Calculated properties

We ran r²SCAN on an In atom (bonded to 5 O; to 4 O without the defect; 2.65 Å from the defect) at interstitial H (charge -1; as a hydroxyl; nearest metals Zn at 2.4 Å, In at 2.7 Å, In at 2.8 Å, Zn at 2.9 Å and In at 2.9 Å) in low-density amorphous InGaZnO$_4$ (4.75 g/cm³) (remark: such values missed their lab check, which had only other elements; a learned potential made the glass; metals trap two of the electrons, and in HSE06 such forms are almost never as stable as charge +1; includes a lasting rearrangement of the glass) and found that its quadrupole coupling C_Q of ¹¹⁵In is 73 MHz and its field-gradient asymmetry η is 0.28.